{"formula": "MgZn2O3", "sg": "No. 9", "xc": "HSE", "volume per atom [A^3/atom]": 11.9}
{"formula": "GeP", "sg": "No. 166", "case": "sheet, 3-layer-thick film", "xc": "rVV10", "cleaving energy [J m⁻²]": 0.42}
{"formula": "YH2Cl", "sg": "No. 191", "xc": "r²SCAN", "length of lattice vector a [Å]": 3.835, "c-axis lattice parameter [Å]": 5.263}
{"formula": "trigonal GeSb4Te7", "case": "Y incorporated on the Sb sublattice (Y(Sb)) (site 1 of 2), 1/12 substitution", "xc": "r2SCAN+SOC", "remark": "doubtful: it includes the strain energy of another functional's geometry", "substitutional energy [eV]": -3.71}
{"formula": "Sc4PdGa3", "sg": "Pmm2", "case": "Hf substituting for Sc (next to 7 Ga), 1 in 16", "xc": "vdW-DF2", "remark": "doubtful: it includes the strain energy of another functional's geometry", "substitutional energy [eV]": 0.57}
{"formula": "CdHgZnS3", "sg": "Pmm2", "case": "neutral Zn-on-S antisite (next to 1 Cd, 2 Hg and 1 Zn), 24-atom cell, from the pure elements", "xc": "GGA-PBEsol", "E_f [eV]": 3.28}
{"formula": "delta-WN", "sg": "P-6m2", "case": "Rh substituting for W, 1 in 18", "xc": "BLYP", "near-Fermi-level density of states (DOS, window half-width ≈ 0.4 eV) [states/eV per atom]": 0.454}
{"formula": "(010) CoNiSi2 surface", "sg": "No. 26", "case": "5.8 Å thick film", "xc": "GGA-PBEsol", "surface energy per unit area [J m⁻²]": 3.31}
{"formula": "Al3B3P4As2", "sg": "No. 8", "case": "In incorporated on the Al sublattice (In(Al)) (site 1 of 3), 1/6 substitution", "xc": "LDA+U", "calculated maximum bandgap in the neighbourhood of the Fermi energy [eV]": 0.258, "calculated electronic gap between occupied and empty levels [eV]": 0.258}
{"formula": "B4As3P", "sg": "No. 215", "xc": "r²SCAN", "hole eff. mass (directional harmonic avg.) [m₀]": 0.237, "modulus of rigidity (Hill average) [GPa]": 145.3, "Hill Young's modulus EH [GPa]": 329.0, "highest Γ-point phonon frequency of the simulation cell [1/cm]": 758.6, "excess enthalpy over a mechanical mixture of F-43m BP and F-43m BAs [meV/atom]": 11.49, "ν (Hill average)": 0.133}
{"formula": "CuHgF5", "sg": "No. 12", "case": "Cd incorporated on the Hg sublattice (Cd(Hg)), 1/4 substitution", "xc": "r²SCAN", "substitutional energy [eV]": -2.60}
{"formula": "(110) HfCu2In surface", "sg": "No. 225", "case": "4.5 Å thick film", "xc": "LDA", "remark": "doubtful: it includes the strain energy of another functional's geometry", "surface energy per unit area [J m⁻²]": 1.67}
{"formula": "Sr2Pt3GaSi4", "sg": "No. 115", "case": "neutral Ga antisite on the Si site (Ga(Si)) (site 3 of 3), 30-atom cell, μi = μi(pure element)", "xc": "TM", "remark": "doubtful: it includes the strain energy of another functional's geometry", "E_f [eV]": 0.03}
{"formula": "(100) Nb2CuSi2 surface", "sg": "No. 71", "case": "12.8 Å thick film", "xc": "r²SCAN", "calculated bandgap [eV]": 0.00}
{"formula": "Ga2SeS", "sg": "No. 6", "case": "sheet, number of layers: 1", "xc": "LDA", "ionization energy [eV]": 6.01}
{"formula": "Fe3Ir", "case": "(100) film, about 8 Å thick ({0001} on the underlying hexagonal axes), with Co for the outermost Fe", "xc": "GGA-PBEsol", "remark": "doubtful", "calculated bandgap [eV]": 0.00}